DFT results

Zr2TaSi2 (P4/mbm, no. 127) by DFT-PBEsol -> elastic constant C33 241.9 GPa, elastic constant C44 134.8 GPa, ν_VRH 0.222, polycrystalline P-wave velocity 6.304 km/s, transverse sound velocity vt of the polycrystalline aggregate 3.768 km/s, θD from elastic constants 480.8 K
BaPdO3 (R-3, no. 148) by DFT-PBEsol -> elastic constant C33 117.8 GPa, elastic constant C44 40.05 GPa, ν_VRH 0.396, polycrystalline P-wave velocity 4.576 km/s, transverse sound velocity vt of the polycrystalline aggregate 1.902 km/s, θD from elastic constants 259.3 K